Calculated properties

- cubic boron nitride, O on the N site paired with S on the N site, charge +1, spin 1/2, about Cs symmetry, nucleus: B with 3 N at 1.53 to 1.54 Å and 1 S at 1.79 Å, 2.95 Å from the atom with the most spin, mean of 2 alike: r2SCAN on HSE06 geometries (remark: this charge is never the stable one; in a test radical the isotropic part was over 25% off the all-electron value) a_iso(¹¹B) 8.24 MHz, dipolar hyperfine coupling T of ¹¹B (A∥ = a_iso + 2T) 1.79 MHz